Computed values

compound, space group, system, theory, remark, result, lab value
palladium zirconium tungsten selenide (PdZrWSe6), -, freestanding sheet, r2SCAN meta-GGA, -, density of states within about 0.4 eV of the Fermi energy 0.248 states/eV per atom, -
tetragonal intermetallic MgIr4Zn2Ga, P4/mmm, "neutral Ga antisite on the Zn site (site 2 of 2), 32 atoms/cell", r2SCAN meta-GGA, -, density of states within about 0.4 eV of the Fermi energy 0.436 states/eV per atom, -
tetragonal CrGeO4, I41md, -, HSE06 hybrid DFT, -, density of states within about 0.4 eV of the Fermi energy 0.001 states/eV per atom; maximum site-projected spin moment 1.880 μB, -
tetragonal intermetallic Hf2Pd9Sn, P4/mmm, "Ag incorporated on the Pd sublattice (site 1 of 4), sublattice concentration 1/18", DFT (PBEsol), -, density of states within about 0.4 eV of the Fermi energy 0.250 states/eV per atom, -
Zr3AlC2 MAX phase, P63/mmc, "Se substituting for C, 1 in 12", HISS, -, density of states within about 0.4 eV of the Fermi energy 0.225 states/eV per atom, -
cubic manganese ruthenium iridium germanide (MnRuIrGe), F-43m, -, DFT (PBEsol), -, density of states within about 0.4 eV of the Fermi energy 0.534 states/eV per atom; near-EF spin polarization 89.44 %; maximum site-projected spin moment 3.366 μB, -
tantalum molybdenum sulfide (TaMo2S6), -, freestanding sheet, DFT-LDA, -, density of states within about 0.4 eV of the Fermi energy 0.320 states/eV per atom, -
tetragonal intermetallic NiCu3, P4/mmm, -, r2SCAN meta-GGA, -, density of states within about 0.4 eV of the Fermi energy 0.703 states/eV per atom, -
tetragonal intermetallic YScZn6, P4/mmm, "Cu incorporated on the Zn sublattice (next to 8 Zn), sublattice concentration 1/24", DFT (PBEsol), -, density of states within about 0.4 eV of the Fermi energy 0.288 states/eV per atom, -
cubic intermetallic MoCo2Al, Fm-3m, "neutral Co antisite on the Mo site, 32 atoms/cell", DFT (PBEsol), -, density of states within about 0.4 eV of the Fermi energy 0.950 states/eV per atom; near-EF spin polarization -5.34 %; maximum site-projected spin moment 1.646 μB, -
hexagonal intermetallic Hf3Pd3Zn2, P63/mcm, -, HSE12s, -, density of states within about 0.4 eV of the Fermi energy 0.535 states/eV per atom, -
GdSnO, P4/nmm, -, PBEsol+D3(BJ)+U+SOC, doubtful, density of states within about 0.4 eV of the Fermi energy 0.249 states/eV per atom, -
tetragonal intermetallic BaCa4Zn, P4/mmm, "neutral B in an interstitial position, 24 atoms/cell", DFT (PBEsol), -, density of states within about 0.4 eV of the Fermi energy 1.121 states/eV per atom, -
tetragonal yttrium palladium germanide (Y2PdGe2), P4/mbm, "neutral Pd antisite on the Y site, 30 atoms/cell", DFT (PBEsol), -, density of states within about 0.4 eV of the Fermi energy 0.551 states/eV per atom, -
hexagonal aluminum boride (AlB2), P6/mmm, "Cu incorporated on the Al sublattice, sublattice concentration 1/18", r2SCAN meta-GGA, -, density of states within about 0.4 eV of the Fermi energy 0.099 states/eV per atom, -
orthorhombic intermetallic In5Al, Cmmm, "neutral In vacancy (site 1 of 3), 36 atoms/cell", optPBE-vdW, -, density of states within about 0.4 eV of the Fermi energy 0.476 states/eV per atom, -
tetragonal Ba2In4GeSn3, P-4m2, "neutral In antisite on the Sn site (5-fold site), 30 atoms/cell", DFT (PBEsol), -, density of states within about 0.4 eV of the Fermi energy 0.359 states/eV per atom, -
tetragonal Bi2O2Te, I4/mmm, -, HSE06 hybrid DFT, -, density of states within about 0.4 eV of the Fermi energy 0.026 states/eV per atom, -
ω-WB2, -, "Te incorporated on the B sublattice (site 2 of 3), sublattice concentration 1/32", SOGGA, -, density of states within about 0.4 eV of the Fermi energy 0.303 states/eV per atom, -
Fe5Co3Pt8, Pm, "Ru substituting for Fe (site 3 of 5), 1 in 10", HSE06 hybrid DFT, -, density of states within about 0.4 eV of the Fermi energy 0.307 states/eV per atom; near-EF spin polarization -24.02 %; net spin magnetisation per cell 52.33 μB; maximum site-projected spin moment 3.654 μB, -
trigonal intermetallic La3Pt2CuIn3, P31m, "Sr incorporated on the La sublattice, sublattice concentration 1/9", HISS, -, density of states within about 0.4 eV of the Fermi energy 0.439 states/eV per atom, -
tetragonal Al3N2As, I-4m2, "(001) biaxial strain ε∥ = -0.75%, ordered-cell indexing", HISS, -, density of states within about 0.4 eV of the Fermi energy 0.043 states/eV per atom, -
tetragonal barium lanthanum titanium oxide (Ba3LaTi4O12), P4/mmm, -, r²SCAN+rVV10, -, density of states within about 0.4 eV of the Fermi energy 0.196 states/eV per atom, -
tetragonal lanthanum silver oxide (La4Ag2O), I4/mmm, "neutral La antisite on the Ag site, 35 atoms/cell", r2SCAN meta-GGA, -, density of states within about 0.4 eV of the Fermi energy 0.825 states/eV per atom, -
ZrIrCo4, F-43m, "neutral Co-on-Ir antisite, 24-atom cell", TM, -, density of states within about 0.4 eV of the Fermi energy 1.198 states/eV per atom; near-EF spin polarization -61.82 %; net spin magnetisation per cell 26.28 μB; maximum site-projected spin moment 1.778 μB, -
tetragonal scandium ruthenium germanide (ScRu2Ge2), I4/mmm, "Ga incorporated on the Ge sublattice, 25% Ga doping", HSE06 hybrid DFT, -, density of states within about 0.4 eV of the Fermi energy 0.313 states/eV per atom, -
L12 FePd3, -, -, r2SCAN meta-GGA, -, density of states within about 0.4 eV of the Fermi energy 0.704 states/eV per atom; near-EF spin polarization -47.49 %; maximum site-projected spin moment 3.586 μB, "ordered moment 3 μB (for Fe, atomically ordered, neutron diffraction)"
tetragonal barium magnesium germanide (BaMg2Ge2), I4/mmm, "Sn incorporated on the Mg sublattice, sublattice concentration 1/10", MS2, -, density of states within about 0.4 eV of the Fermi energy 0.371 states/eV per atom, -
RhNiZn2, P4/mmm, "neutral Zn-on-Rh antisite, 32-atom cell", HSE12s, -, density of states within about 0.4 eV of the Fermi energy 0.199 states/eV per atom, -
cubic intermetallic WCr4Al, F-43m, "neutral W antisite on the Cr site, 24 atoms/cell", DFT (PBEsol), -, density of states within about 0.4 eV of the Fermi energy 0.674 states/eV per atom, -
orthorhombic lanthanum copper phosphide (La3Cu4P4), Immm, "neutral P vacancy (5-fold site), 33 atoms/cell", DFT-LDA, -, density of states within about 0.4 eV of the Fermi energy 0.409 states/eV per atom, -
tetragonal intermetallic CaPd4Sn2, I4/mcm, -, DFT-LDA, -, density of states within about 0.4 eV of the Fermi energy 0.401 states/eV per atom, -